DFT results

According to HSE06, interstitial F in ferroelectric LiTaO3 (space group R3c) (remark: the guest may have taken a host atom's site; this charge state isn't settled) has a distance from the F atom to its nearest neighbour, Li (charge +4) of 2.01 Å.